{"compound": "inverse spinel dicadmium stannate", "space_group": "Imma", "system": "substitutional P on the O site (next to 3 Cd and 1 Sn), 1 of 16 replaced", "method": "PBE", "lattice constant a [Å]": 6.559, "lattice constant b [Å]": 6.618, "lattice constant c [Å]": 9.700, "mean distance from the doped site to its 4 nearest neighbours [Å]": 2.477, "change in volume per atom [%]": 3.386}
{"compound": "BiSc3SeTe5", "space_group": "Cm", "method": "PBE+D3(BJ)", "lattice constant a [Å]": 14.42, "lattice constant b [Å]": 3.914, "lattice constant c [Å]": 10.03, "density [g/cm³]": 6.251, "mean distance to the nearest neighbour [Å]": 2.809, "β of the conventional cell [°]": 95.60}
{"compound": "KI (potassium iodide)", "system": "(001) film, film thickness ~10 Å", "method": "PBEsol", "lattice constant a [Å]": 4.944, "mean distance to the nearest neighbour [Å]": 3.474, "height between the outermost atoms [Å]": 7.056}
{"compound": "HfZrNb2O8", "space_group": "Pmm2", "method": "PBEsol", "lattice constant a [Å]": 3.552, "lattice constant b [Å]": 7.083, "lattice constant c [Å]": 5.062}
{"compound": "Zn2STe", "space_group": "P3m1", "method": "PBEsol", "lattice constant a [Å]": 4.049, "lattice constant c [Å]": 13.23}
{"compound": "CaGeSi", "space_group": "Cm", "system": "substitutional Ga on the Si site, 1 of 12 replaced", "method": "PBE", "lattice constant a [Å]": 6.831, "lattice constant b [Å]": 3.944, "lattice constant c [Å]": 5.730, "mean distance from the doped site to its 3 nearest neighbours [Å]": 2.572, "change in volume per atom [%]": 0.742}
{"compound": "HgZnSiSe4", "space_group": "I-4", "system": "substitutional Ge on the Si site, 1 of 5 replaced", "method": "PBEsol", "lattice constant a [Å]": 5.446, "lattice constant c [Å]": 11.51, "mean distance from the doped site to its 4 nearest neighbours [Å]": 2.392, "change in volume per atom [%]": 0.466}
{"compound": "ScYO3", "space_group": "C2/m", "method": "PBEsol", "lattice constant a [Å]": 12.04, "lattice constant b [Å]": 3.277, "lattice constant c [Å]": 6.989, "density [g/cm³]": 4.537, "mean distance to the nearest neighbour [Å]": 2.083, "β of the conventional cell [°]": 105.1, "measured": "ScYO3 (perovskite, Pnma): density = 4.931 g/cm³ (from unit-cell volume)"}
{"compound": "cubic dirubidium sulfide", "system": "substitutional I on the S site, 12.5% I doping", "method": "PBEsol", "lattice constant a [Å]": 7.818, "mean distance from the doped site to its 8 nearest neighbours [Å]": 3.660, "change in volume per atom [%]": 6.093}
{"compound": "GaAlNP", "space_group": "Pmc21", "method": "PBEsol", "lattice constant a [Å]": 3.474, "lattice constant b [Å]": 6.059, "lattice constant c [Å]": 5.700, "density [g/cm³]": 3.922, "mean distance to the nearest neighbour [Å]": 2.047, "mean distance from Ga to its 2 nearest neighbours [Å]": 1.988}
{"compound": "Cd2Zn2S3Se", "space_group": "P3m1", "system": "substitutional Hg on the Zn site (site 1 of 2), 1 of 8 replaced", "method": "PBEsol", "lattice constant a [Å]": 4.007, "lattice constant c [Å]": 13.31, "mean distance from the doped site to its 4 nearest neighbours [Å]": 2.553, "change in volume per atom [%]": 1.724}
{"compound": "Hf5N5O2", "space_group": "C2/m", "system": "Zr substituting for Hf (next to 4 N and 2 O), 1 in 15", "method": "PBE", "lattice constant a [Å]": 10.45, "lattice constant b [Å]": 3.079, "lattice constant c [Å]": 9.153, "mean distance from the doped site to its 6 nearest neighbours [Å]": 2.193, "change in volume per atom [%]": 0.168}